Simulation summary

Q: What does r2SCAN ΔSCF on r2SCAN+rVV10 geometries give for an N atom (in C6H17N2OZr; bonded to 2 C and Zr; one of 2 alike) of the adsorbed product of the step O-Zr(NEtMe)3* + H2O → O-Zr(NEtMe)2(OH)* + HNEtMe (earlier: Zr(NEtMe)4 binds at O-H and loses NEtMe as HNEtMe) on α-cristobalite SiO2(101) with 4.9 single silanols per nm² (coverage 0.61 per nm²) (remark: not checked against measurements; the product may have lower forms)?
A: The shift in nitrogen 1s binding energy from that of nitrogen bonded to 2 C and Zr in gaseous tetrakis(ethylmethylamino)zirconium is 0.08 eV, the initial-state part of the N 1s shift (relative to N bonded to 2 C and Zr in gaseous Zr(NEtMe)4) is 0.50 eV and the final-state (screening) part of the N 1s shift (relative to N bonded to 2 C and Zr in gaseous Zr(NEtMe)4) is -0.42 eV.